According to r2SCAN+rVV10, Au on In's site in zinc-blende InAs [F-43m] (remark: this charge state isn't settled) has a Bader charge of the Au atom (defect charge 0) of -0.21 e. At the HSE06 + transition-state theory with r2SCAN prefactors level, V_O in a-In-Ga-O (In:Ga = 3:1) (remark: a learned potential made the glass; not checked against measurements) shows a standard deviation over samples of the activation energy of the defect's diffusivity (charge +2, 100 to 400 °C) of 0.21 eV. At the harmonic transition-state theory on optB88-vdW//rev-vdW-DF2 level, the reaction H2* → 2 H* on Si-terminated C54-TiSi2(111) (remark: the same calculation in rev-vdW-DF2 missed its lab check on barriers; DFT didn't follow the whole path) shows a log10 of the forward rate constant in s⁻¹ (200 °C) of 6.7, a log10 of the forward rate constant in s⁻¹ (300 °C) of 7.1, a log10 of the forward rate constant in s⁻¹ (400 °C) of 7.4, a log10 of the backward rate constant in s⁻¹ (300 °C, per site at unit coverages) of 7.0 and a log10 of the reaction probability per collision from the gas (300 °C) of -4.1. According to optB88-vdW//rev-vdW-DF2, CH<sub>2</sub>N on a tetragonal MoSi<sub>2</sub>(110) surface terminated by both Mo and Si atoms (remark: the same calculation in rev-vdW-DF2 missed its lab check) has a formation energy (against CH4(g), NH3(g) and H2(g)) of 0.41 eV. According to ωB97M-V without VV10//ωB97X-D3(BJ), gaseous Zn(SiMe3) (name: (trimethylsilyl)zinc) has a dipole moment of 1.02 D. At the transition-state theory on HSE06-D3(BJ)//r2SCAN+rVV10 level, the reaction Ru(tmm)(CO)3 → Ru(tmm)(CO)2* + CO (Ru(tmm)(CO)3 = tricarbonyl(trimethylenemethane)ruthenium) at a full inhibitor layer of benzenethiol (bound by PhSH + NH2* → C6H5S* + NH3; 3.4 per nm²), less one molecule per cell, on amorphous Si<sub>3</sub>N<sub>4</sub> surface with 4.3 NH<sub>2</sub> nm⁻² and 4.3 NH nm⁻² (supercell area 1.16 nm², p<sub>gas</sub> = 10 Pa) (remark: not checked against measurements; an unconfirmed saddle; its edge-sharing tetrahedra may be unusually reactive; one patch of a glass that a learned potential made; the slab has a lower form; with estimated vibrations) shows a log10 of the net rate per site in s⁻¹, ignoring competing reactions (150 °C) of -22.2, a log10 of the net rate per site in s⁻¹, ignoring competing reactions (250 °C) of -18.0 and a log10 of the net rate per site in s⁻¹, ignoring competing reactions (350 °C) of -15.1. According to HSE06-D3(BJ)//r2SCAN+rVV10, the etch step (*O)Si(OH)3 + H2O(g) + NH3(g) → *OH + NH3(g) + Si(OH)4(g) (H2O breaking the last Si-O back bond, with NH3 as the proton's relay; once the site has reacted with 2 H2O) on single-silanol-terminated (101) surface of α-cristobalite SiO<sub>2</sub> with a hydroxyl density of 4.9 nm⁻² (A<sub>cell</sub> = 1.63 nm²) has a computed gap of the thin slab with its surface states (before the step) of 7.71 eV, a highest occupied level of the slab (before the step, relative to vacuum) of -9.18 eV, a lowest unoccupied level of the slab (before the step, relative to vacuum) of -1.47 eV, a computed gap of the thin slab with its surface states (after the step, with any gaseous product gone) of 7.70 eV, a highest occupied level of the slab (after the step, with any gaseous product gone, relative to vacuum) of -9.08 eV and a lowest unoccupied level of the slab (after the step, with any gaseous product gone, relative to vacuum) of -1.37 eV. At the ωB97M-V//ωB97X-D3(BJ) level, the dipolar dissociation (DD) channel e⁻ + SbHCl → H⁻ + [SbCl]⁺ + e⁻ (gas phase) (remark: not checked against measurements) shows a thermochemical threshold energy at 0 K of 10.11 eV. According to PBEsol on rescaled r2SCAN geometries, a freestanding 1.07-nm-thick (0001)-oriented thin film of ruthenium (Ru) [P6<sub>3</sub>/mmc] (5-atomic-layer slab, ordered Cl adsorption on the top side at a coverage of 7.9 × 10¹⁴ atoms/cm²) (remark: not checked against measurements; the adsorbed atoms are so close that they probably repel and overlap) has an adsorption energy per Cl atom (against ½ Cl2, negative if bound, without zero-point energy) of -1.86 eV. At the DFT-r2SCAN level, an O atom (neighbours Zn at 1.93 Å (which has 3 O), Zn at 1.97 Å (4 O), Zn at 1.97 Å (4 O), In at 2.30 Å (6 O); 3.16 Å from the defect) at an O vacancy (charge +1; the missing O was bonded to 2 In and 3 Zn; nearest metals Zn at 1.9 Å, In at 2.2 Å, Zn at 2.4 Å, Zn at 2.6 Å and In at 2.6 Å) in a-InZnO (In:Zn = 1:1) (remark: not checked against measurements; a learned potential made the glass; it may ionize in a larger cell; this form is never the stable one in HSE06) shows an isotropic ¹⁷O hyperfine coupling of -33.6 MHz, a principal ¹⁷O hyperfine value (smallest in size) of -24.6 MHz, a principal ¹⁷O hyperfine value (middle in size) of -24.8 MHz and a principal ¹⁷O hyperfine value (largest in size) of -51.4 MHz. According to PBEsol (partly with r2SCAN force constants) + T-matrix and Boltzmann transport, a substitutional H impurity at the P site (H<sub>P</sub>) in indium phosphide (InP) (1E20 defects/cm3 of charge +2, H relaxes away from the ideal site, phonon scattering by carriers not included) (remark: the same calculation in r2SCAN missed its lab check on dopants that give free carriers; the defect's scattering is probably a little low) has a lattice thermal conductivity at 300 K (with only the defect's force-constant change) of 12.5 W/(m K). According to B2GP-PLYP-D3(BJ)//ωB97X-D3(BJ), the gas-phase dissociative ionization e⁻ + Ru(allyl)Cl(CO)3 → Ru(allyl)Cl(CO)2⁺ + CO + 2 e⁻ (remark: not checked against measurements) has a thermochemical threshold energy at 0 K of 10.00 eV. According to r2SCAN with HSE06 band edges, a substitutional S impurity at the F site (S<sub>F</sub>) in alpha-calcium fluoride (remark: the host's gap may be too narrow; this method missed its lab check) has a transition level above valence band (+1/0) of 3.66 eV, a transition level below conduction band (+1/0) of 5.79 eV, a transition level above valence band (0/-1) of 4.84 eV and a transition level below conduction band (0/-1) of 4.61 eV. According to r2SCAN+rVV10, MoOCl4 adsorbed on a full inhibitor layer of bis(dimethylamino)dimethylsilane (bound by SiMe2(NMe2)2 + H* → SiC4H12N* + C2H7N; 1.8 per nm²) on a-Al<sub>2</sub>O<sub>3</sub> (7.2 OH/nm²) (in-plane cell area 1.11 nm²) (remark: one patch of a glass that a learned potential made; the slab has a lower form) has a shortest distance from the molecule's O to the surface's H of 2.26 Å, a height of the precursor's Mo above the undisturbed layer's top heavy atom of 1.1 Å and a net Bader charge of the adsorbed molecule of -0.40 e. At the HSE06 ΔSCF on r2SCAN geometries level, the B–As complex (B<sub>Ge</sub>–As<sub>Ge</sub>) in germanium (Ge) (at the measured lattice, charge 0, atom: B with 3 Ge at 2.15 Å and 1 As at 2.18 Å, part of the defect) (remark: such values missed their lab check, which had only other elements; one k-point can split like atoms by about 0.3 eV) shows a core-level B 1s binding-energy shift (relative to B on Ge's site at charge -1) of 0.67 eV. At the r2SCAN + T-matrix and Boltzmann transport level, Pt on Ga's site in beta-Ga2O3 [C2/m] (octahedral Ga site, charge +1, no free-carrier scattering, averaged over directions) (remark: this method missed its lab check on dopants that give free carriers; the defect's scattering is probably a little low) shows a lattice thermal conductivity at 300 K (1e17 defects/cm³) of 18.7 W/(m K), a lattice thermal conductivity at 300 K (1e18 defects/cm³) of 18.7 W/(m K), a lattice thermal conductivity at 300 K (1e19 defects/cm³) of 18.5 W/(m K), a lattice thermal conductivity at 300 K (1e20 defects/cm³) of 16.6 W/(m K) and a lattice thermal conductivity at 300 K (1e21 defects/cm³) of 10.0 W/(m K). At the DFT-r2SCAN level, 4.5×10²⁰ cm⁻³ P-doped SiC (polytype 3C, F-43m, C-site dopant fraction 0.926%) (periodically doped with neutral impurities, r2SCAN cell parameters from before doping, excluding SOC) (remark: not checked against measurements) shows a Fermi level above the conduction band edge of 0.293 eV. At the rev-vdW-DF2 level, the Mo_Co defect 4.1 Å beneath the Al/Co-terminated (110) surface of CoAl shows a height of Mo above the clean surface's top atoms of -4.07 Å, a displacement of Mo from the lattice site of 0.07 Å, a distance from Mo to the nearest Al of 2.53 Å, a distance from Mo to the nearest Co of 2.83 Å, a Bader charge of Mo of -1.95 e and a largest displacement of a host atom of 0.15 Å. According to rev-vdW-DF2, the Cl* adlayer on NiSi(010) (Ni/Si termination, b < a < c) (slab cell with a surface area of 1.16 nm²) (remark: not checked against measurements; at best metastable in rev-vdW-DF2) has a mean formation energy per adsorbate (13.9 per nm², against Cl2(g)) of -1.09 eV. According to RPBE at r2SCAN's lattice, N on Si's site in diamond cubic Si [Fd-3m] (charge -1, C3v symmetry) has a mean distance from N to 3 Si neighbours (for the defect's N, 64-site cell, one k-point) of 1.851 Å. According to DFT-PBEsol, ZrBe5 [P6/mmm] (r2SCAN structure) has a product ρλ of resistivity and mean free path (constant mean free path, along a) of 19.8 ×10⁻¹⁶ Ω m², a product ρλ of resistivity and mean free path (constant mean free path, along c) of 20.1 ×10⁻¹⁶ Ω m² and a product ρλ of resistivity and mean free path (constant mean free path, from the conductivity's mean over directions) of 19.9 ×10⁻¹⁶ Ω m². According to ωB97X-D3(BJ), the transition state of the gas-phase abstraction MoO2Br2 + H → MoO2Br + HBr (doublet path) has a magnitude of the imaginary frequency of 315 cm-1, a Mo-H distance (additional bond between the two reactants) of 1.88 Å, a Mo-H Mayer bond order (additional bond between the two reactants) of 0.50, a total Hirshfeld charge on the first reactant's atoms of 0.00 e and a net spin population on the first reactant's atoms of 0.73. According to LAK on r2SCAN geometries, an O atom (bonded to 4 In; 2.82 Å from the defect) at interstitial H (charge -1; as a hydroxyl; nearest metals Zn at 2.5 Å, Zn at 2.6 Å, In at 2.6 Å, In at 2.6 Å and In at 2.8 Å) in a-InZnO (In:Zn = 2:1) (remark: such values missed their lab check; a learned potential made the glass; it may ionize in a larger cell; metals trap two of the electrons, and in HSE06 such forms are almost never as stable as charge +1; includes a lasting rearrangement of the glass) has a quadrupole coupling C_Q of ¹⁷O of 1.72 MHz. At the PBE0-D3(BJ)//ωB97X-D3(BJ) level, the gas-phase dissociative ionization e⁻ + InMe2(AsH3) → InMe2 + AsH3⁺ + 2 e⁻ (remark: not checked against measurements) shows a thermochemical threshold energy at 0 K of 9.91 eV.